Calculated properties

Calculations on wurtzite Al0.83Sc0.17N with 16.7% Gd on the cation sublattice (zero pressure, single Al32Sc8Gd8N48 SQS realization, lowest switching path found with all atoms free to move independently, 48 f.u.) with r²SCAN+rVV10 (remark: 4f levels left out) yield a volume per cation site (at the transition state) of 24.55 Å³, a c/a ratio (at the transition state) of 1.548 and a calculated band gap (at the transition state) of 3.1 eV.

Calculations on the reaction O-[C3H9Si]* + AlEt3 → O-AlEt2* + [C3H9Si]Et (AlEt3 = triethylaluminium) at a full inhibitor layer of (dimethylamino)trimethylsilane (bound by SiMe3(NMe2) + H* → SiC3H9* + C2H7N; 0.7 per nm²) on model SiOCH: methylated a-SiO2, 2.8 Si-CH3 nm⁻², 1.4 OH nm⁻² (10 Pa gas pressure, 1.45 nm² cell) with transition-state theory on r²SCAN+rVV10 (remark: not checked against measurements; one patch of a glass that a learned potential made; the slab may have a lower form; with estimated vibrations) yield a log10 of the net rate per site in s⁻¹, ignoring competing reactions (150 °C) of -14.7, a log10 of the net rate per site in s⁻¹, ignoring competing reactions (250 °C) of -12.7 and a log10 of the net rate per site in s⁻¹, ignoring competing reactions (350 °C) of -11.3.

Calculations on Re on Si's site in 4H-SiC (P63mc) (on the 2b site with 4 C neighbours at a mean 1.89 Å) with DD-RSH-CAM yield an emission width at 300 K (hole capture at charge 0) of 0.36 eV.

With RPBE//r²SCAN+rVV10, we obtain for the reaction HF(g) → HF(surface, split or whole) on initially bare amorphous InGaZnO4, after adsorbing 1.7 HF per nm² (1.16 nm² cell) (remark: not checked against measurements; a rebuilt layer, which a real surface needn't reach; one patch of a glass that a learned potential made) a mean reaction energy (from zero up to this coverage) of -1.16 eV and a mean reaction energy (from 0.9 per nm² up to this coverage) of -1.36 eV.

With transition-state theory on r²SCAN+rVV10 with PBEsol's prefactor, we obtain for Ru adatom (single) on Ru(0001), top layer Ru_3Zn in composition (remark: not checked against measurements; the slab's magnetism may be an artefact; the added element's arrangement is assumed) a rate per path of hopping in the easiest direction (25 °C) of 8.3e-06 s⁻¹, a rate per path of hopping in the easiest direction (100 °C) of 0.029 s⁻¹, a rate per path of hopping in the easiest direction (250 °C) of 320 s⁻¹ and a rate per path of hopping in the easiest direction (400 °C) of 55000 s⁻¹.

With r²SCAN on r²SCAN+rVV10 geometries, we obtain for a Cl atom (bonded to Ta; Cl-Ta 2.25 Å; one of 2 alike) of intact adsorbed TaCl5 on bare Si(100), with buckled dimers (p(2×2)) (coverage 0.85 per nm²) (remark: partly dissociated, with a bond stretched by over 18%; at best metastable, as a reacted form is lower; less sure, as electrons probably drifted into a level that the hole pulls down) a Bader charge of Cl (with the core hole, counting its charge) of 0.08 e and an adsorbate's gain of Bader electrons with the core hole (which overstates the charge transfer) of 0.45.

Calculations on the complex formed by a silicon-on-nitrogen antisite and an interstitial hydrogen atom (Si_N–H_i) in beta-Si3N4 (charge 0, on the N site with 3 Si at 1.73 to 1.74 Å, atom: N with 3 Si at 1.71 to 1.76 Å, 2.8 Å from the defect) with HSE06 ΔSCF on r²SCAN geometries (remark: such values missed their lab check) yield a core-level N 1s binding-energy shift (relative to the same site in the perfect crystal) of -0.27 eV and a core-level N 1s binding-energy shift (relative to the mean over N's sites in the perfect crystal) of -0.17 eV.

Calculations on an O atom (bonded to 1 Ga and 3 Zn; 3.06 Å from the defect) at interstitial H (charge -1; as a hydroxyl; nearest metals Zn at 2.5 Å, Ga at 2.5 Å, In at 2.6 Å, Zn at 2.6 Å and Zn at 2.9 Å) in a-In–Ga–Zn–O with cation ratio In:Ga:Zn = 1:3:6 with r²SCAN (remark: such values missed their lab check; a learned potential made the glass; metals trap two of the electrons, and in HSE06 such forms are almost never as stable as charge +1; includes a lasting rearrangement of the glass; the sign means little, as η is near 1) yield a quadrupole coupling C_Q of ¹⁷O of -2.29 MHz and a field-gradient asymmetry η of 0.92.

Calculations on a 5-atom Bi cluster on single-layer hexagonal BN (most stable flat-lying geometry) with r²SCAN+rVV10 (remark: the program warned about an electronic state) yield a shortest Bi-Bi distance within the cluster of 2.83 Å, a shortest distance to a surface N atom of 3.66 Å, a net Bader charge on the cluster of 0.09 e, a net Hirshfeld spin moment on the cluster of 0.9 μB and an adhesion energy against the free cluster frozen in this shape (positive if bound) of 0.84 eV.

Calculations on Al diffusion along the Σ17 (410)[001] symmetric tilt grain boundary in fcc Cu with RPBE (remark: the same calculation in r2SCAN missed its lab check) yield a segregation energy from its most stable site in bulk Cu (negative if bound) of -0.06 eV.

With ωB97M-V//ωB97X-D3(BJ), we obtain for gaseous SiOClBr (name: bromochlorooxosilicon) a vertical ionization energy of 11.02 eV and an adiabatic ionization energy of 10.46 eV.

With r²SCAN with semicore states, we obtain for an O atom (bonded to 2 Ga and 1 Zn at 1.79 to 1.95 Å) in a-In–Ga–Zn–O with cation ratio In:Ga:Zn = 1:4:1 (defect-free quenched configuration #2) (remark: such values missed their lab check; a learned potential made the glass) a quadrupole coupling C_Q of ¹⁷O of 4.68 MHz.